Q: What does RPBE//rev-vdW-DF2 give for SiH3N(CH3)2* dissociation to N(CH3)2* and SiH3* on the Si-terminated Mo3Si(110) surface at a precoverage of 8.9 Cl nm⁻² (simulation cell of 1.35 nm² in the surface plane) (remark: the surface itself rearranges; the layer rearranges into a higher form than its reference, and a lower one may exist)?
A: The ETS relative to the gas-phase reactant is 4.53 eV.

Task: estimate the HSE06//r²SCAN+rVV10 result for the reaction HF(g) → HF(surface, split or whole) on reconstruction of the F-bearing fluorinated (10-10) face of hexagonal wurtzite ZnO, after HF adsorption (6.0 molecules nm⁻²) (lateral cell area of 1.34 nm²) (remark: not checked against measurements; a rebuilt layer, which a real surface needn't reach).
Answer: mean energy change of the reaction on going from zero to this coverage -0.82 eV and coverage-averaged reaction energy, 4.5 nm⁻² → this coverage -1.28 eV

Q: What does HSE06 on r²SCAN geometries give for an H atom (of a hydroxyl; nearest O at 0.989 and 1.79 Å; its O has In at 2.14 Å (which has 6 O), In at 2.25 Å (6 O), In at 2.30 Å (6 O)) at interstitial H (charge +1; as a hydroxyl; nearest metals In at 2.4 Å, In at 2.6 Å, In at 2.7 Å, In at 2.8 Å and In at 3.1 Å) in amorphous In-Ga-Zn oxide (In:Ga:Zn = 10:1:1) (remark: such values missed their lab check, which had only other elements; a learned potential made the glass)?
A: The C_Q (e²qQ/h) of ²H is 0.227 MHz and the electric-field-gradient (EFG) asymmetry η is 0.06.

Q: What does PBE0-D3(BJ)//ωB97X-D3(BJ) give for the gas-phase abstraction Ir(cod)Cp + OH → Ir(cyclo[CH2CH2CHCHCH2CHCHCH])Cp + H2O (cod: 1,5-cyclooctadiene) (remark: the same calculation in ωB97M-V missed its lab check on transition metals' reaction enthalpies)?
A: The enthalpy of reaction at 298 K is -109.9 kJ/mol.

Task: estimate the r2SCAN result for an interstitial Co atom in densified a-SiO2 (q = +1, cell-to-cell mean) (remark: the glass is a bond-switching model).
Answer: Bader charge of Co in the initial-state minimum before the hop 0.83 e, initial-state total magnetic moment for migration 2 μB, distance between Co and the closest neighboring atom in the initial configuration for migration 2.17 angstrom and glass strain energy at the initial minimum of the migration path 0.51 eV

Task: estimate the B3LYP-D4/C-PCM with no outer waters result for the aqueous [TiCl2(OH)3(H2O)]²⁻ ion (distorted octahedral, S = 1/2).
Answer: minimum titanium-to-chlorine bond distance 2.645 angstrom, Ti–Cl bond length (max) 2.700 angstrom, shortest Ti–O(hydroxo) bond distance 1.906 angstrom, longest Ti–O(hydroxide) bond length 1.976 angstrom and titanium–water bond length 2.419 angstrom

Task: estimate the ωB97M-V//ωB97X-D3(BJ) result for the gas-phase dissociative electron attachment e⁻ + Hf(iPr)(NMe2)3 → Hf(iPr)(NMe2)2⁻ + NMe2 (remark: not checked against measurements).
Answer: minimum energy thermochemically required for the reaction at 0 K 4.12 eV

Q: What does r²SCAN+rVV10 give for the etch step (*O)SiF3 + HCl(g) + NH3(g) → *OH + NH3(g) + SiClF3(g) (HCl breaking the last Si-O back bond, with NH3 as the proton's relay; once the site has reacted with 1 HF) on α-quartz SiO2(0001) with 9.7 geminal silanols per nm² (1.44 nm² cell) (remark: this method missed its lab check on barriers; a barrierless path may exist; a higher saddle may lie on the way; the saddle covers only a later part of the step; the saddle covers only part of the step)?
A: The backward activation energy Ea,b (adsorbed products as reference) is 0.43 eV.

Task: estimate the r2SCAN result for a Ti_Rh center in RhAl (No. 221) (chemical potentials bounded by the elemental phases or spontaneous vacancy formation, competing compounds not considered) (remark: not checked against measurements).
Answer: dissolution energy of Ti from bulk Ti (Rh-rich) 2.12 eV and dissolution energy of Ti from bulk Ti (Al-rich) 0.34 eV

Task: estimate the r2SCAN result for Fe on Ga's site next to Si on Ga's site in beta-Ga2O3 (C2/m) (in its lowest form at each charge) (remark: not checked against measurements).
Answer: relaxation volume of the defect with charge 0 0.1 Å^3

Task: estimate the PBEsol (partly with r²SCAN force constants) + T-matrix and Boltzmann transport result for a Si_Zn center in ZnTe (q = 0, Si displaced into an interstitial–vacancy-like geometry, n_def = 1 × 10²⁰ cm⁻³) (remark: the same calculation in r2SCAN missed its lab check).
Answer: mean defect scattering rate of 0.5 THz phonons 0.21 ns⁻¹, mean defect scattering rate of 1 THz phonons 8.8 ns⁻¹, mean defect scattering rate of 1.5 THz phonons 57 ns⁻¹ and mean defect scattering rate of 2 THz phonons 67 ns⁻¹

Task: estimate the RPBE result for H-segregated W(001)/TiN(001) coincidence interface (areal solute density 1/0.80 nm⁻², commensurate 8:9 surface cells, θ = 45°, ε(TiN) = -0.2%, -0.2%) (remark: the same calculation in r2SCAN missed its lab check; an idealized interface, with no sites tried inside the TiN).
Answer: Rice-Wang change in cleavage work per impurity atom (negative when embrittling), impurity left on the TiN side of the cleaved interface 0.51 eV

Task: estimate the r2SCAN result for a Pd_Pb center in tetragonal PbTiO3 (remark: the spin is unsure).
Answer: no. of unpaired electrons for defect charge +1 1, no. of unpaired electrons for defect charge 0 0.0 and no. of unpaired electrons for defect charge -2 0.0

Q: What does r²SCAN+rVV10 give for Pca2₁ Hf0.5Zr0.5O2 with 18.8% Tb on cation sites, compensated by vacancies on 4.69% of O sites (σ = 0, single SQS configuration, Hf13Zr13Tb6O61) (remark: not checked against measurements; the polar phase is strongly distorted; a more distorted form of the stress-free polar phase is lower)?
A: The mean optical dielectric constant is 4.69.

Q: What does r²SCAN-D4/SMD//B3LYP-D4 give for the aqueous cleavage of the Si-O bond of SiF-O at a bridgehead of the cage Si(OSiH2O)3SiH (a cluster model of SiO2) by F⁻ (3 further explicit waters, etchant at 1 mol/L, associative path) (remark: this method missed its lab check; the change with temperature is unreliable)?
A: The base-10 logarithm of the per-bond Eyring rate in s⁻¹ at 80 °C and an etchant concentration of 1 mol L⁻¹ is 4.5.

Task: estimate the r²SCAN on HSE06 geometries result for an Ir_i center in β-Si3N4 (charge +2, spin 1/2, about Ci symmetry, nucleus: Si with 4 N at 1.71 to 1.76 Å, 3.51 Å from the atom with the most spin, mean of 2 alike) (remark: the isotropic part lacks core polarization).
Answer: ²⁹Si a_iso 4.40 MHz and anisotropic HF interaction constant b for ²⁹Si (defined by A∥ = a + 2b) -0.46 MHz